Simulation summary

With HSE06 + Boltzmann transport with a constant relaxation time, we obtain for Nb3B3C (Cmcm) (r²SCAN meta-GGA geometry, axes labelled b, a, c from longest to shortest) (remark: the same calculation in r2SCAN missed its lab check on Hall coefficients for a constant mean free path; so anisotropic that a polycrystal's value can lie far from the mean) an ordinary Hall coefficient for B ∥ a and ωcτ ≪ 1 at 295 K (RH < 0 for electrons) of -7.39 ×10⁻¹⁰ m³/C, an ordinary RH (B ∥ b, B → 0, 295 K) of -2.56 ×10⁻¹⁰ m³/C, a low-field ordinary RH (295 K, H ∥ c) of -5.12 ×10⁻¹⁰ m³/C and a directionally averaged low-field Hall coefficient R0 at T = 295 K of -5.02 ×10⁻¹⁰ m³/C.
With HSE06 + Boltzmann transport with a constant mean free path, we obtain for L12 Zr3Al (r2SCAN-relaxed structure) (remark: the same calculation in r2SCAN missed its lab check; the mean Hall coefficient's sign depends on the scattering that is assumed) an ordinary Hall coefficient R0 in the weak-field limit at 295 K (negative for electron-like carriers) of 3.12 ×10⁻¹⁰ m³/C.
With r²SCAN+SOC + Boltzmann transport with a constant mean free path, we obtain for LaRhGe3 (I4mm) (r2SCAN structure) (remark: the same calculation in r2SCAN missed its lab check) an ordinary Hall coefficient for B ∥ a and ωcτ ≪ 1 at 295 K (RH < 0 for electrons) of 0.872 ×10⁻¹⁰ m³/C, a low-field ordinary RH (295 K, H ∥ c) of 3.68 ×10⁻¹⁰ m³/C and a directionally averaged low-field Hall coefficient R0 at T = 295 K of 1.81 ×10⁻¹⁰ m³/C.
Calculations on C14 Laves phase KPb2 (r2SCAN-relaxed structure) with HSE06 + Boltzmann transport with a constant mean free path (remark: the same calculation in r2SCAN missed its lab check) yield an ordinary Hall coefficient for B ∥ a and ωcτ ≪ 1 at 295 K (RH < 0 for electrons) of -2.85 ×10⁻¹⁰ m³/C, a low-field ordinary RH (295 K, H ∥ c) of 1.20 ×10⁻¹⁰ m³/C and a directionally averaged low-field Hall coefficient R0 at T = 295 K of -1.50 ×10⁻¹⁰ m³/C.
Calculations on LiLaSn2 (Cmcm) (r2SCAN structure, axes c < a < b) with r²SCAN + Boltzmann transport with a constant mean free path (remark: this method missed its lab check; so anisotropic that a polycrystal's value can lie far from the mean) yield an ordinary Hall coefficient for B ∥ a and ωcτ ≪ 1 at 295 K (RH < 0 for electrons) of -29.9 ×10⁻¹⁰ m³/C, an ordinary RH (B ∥ b, B → 0, 295 K) of 1.89 ×10⁻¹⁰ m³/C, a low-field ordinary RH (295 K, H ∥ c) of -19.5 ×10⁻¹⁰ m³/C and a directionally averaged low-field Hall coefficient R0 at T = 295 K of -15.8 ×10⁻¹⁰ m³/C.
Calculations on ZrSb2 (Pnnm) (r2SCAN structure, axes c < a < b) with r²SCAN+SOC + Boltzmann transport with a constant relaxation time (remark: the same calculation in r2SCAN missed its lab check on Hall coefficients for a constant mean free path; the mean Hall coefficient's sign depends on the scattering that is assumed; so anisotropic that a polycrystal's value can lie far from the mean) yield an ordinary Hall coefficient for B ∥ a and ωcτ ≪ 1 at 295 K (RH < 0 for electrons) of -30.5 ×10⁻¹⁰ m³/C, an ordinary RH (B ∥ b, B → 0, 295 K) of -16.5 ×10⁻¹⁰ m³/C, a low-field ordinary RH (295 K, H ∥ c) of -66.9 ×10⁻¹⁰ m³/C and a directionally averaged low-field Hall coefficient R0 at T = 295 K of -38.0 ×10⁻¹⁰ m³/C.
With PBEsol + Boltzmann transport with a constant mean free path, we obtain for TiCuSi (Pnma) (r²SCAN meta-GGA geometry, axes labelled c, a, b from longest to shortest) (remark: the same calculation in r2SCAN missed its lab check) an ordinary Hall coefficient for B ∥ a and ωcτ ≪ 1 at 295 K (RH < 0 for electrons) of 2.24 ×10⁻¹⁰ m³/C, an ordinary RH (B ∥ b, B → 0, 295 K) of 5.64 ×10⁻¹⁰ m³/C, a low-field ordinary RH (295 K, H ∥ c) of 0.875 ×10⁻¹⁰ m³/C and a directionally averaged low-field Hall coefficient R0 at T = 295 K of 2.92 ×10⁻¹⁰ m³/C.
With r²SCAN + Boltzmann transport with a constant mean free path, we obtain for Zr2Al4C5 (R-3m) (r2SCAN-relaxed structure) (remark: this method missed its lab check; so anisotropic that a polycrystal's value can lie far from the mean) an ordinary Hall coefficient for B ∥ a and ωcτ ≪ 1 at 295 K (RH < 0 for electrons) of 15.8 ×10⁻¹⁰ m³/C, a low-field ordinary RH (295 K, H ∥ c) of -2.83 ×10⁻¹⁰ m³/C and a directionally averaged low-field Hall coefficient R0 at T = 295 K of 9.60 ×10⁻¹⁰ m³/C.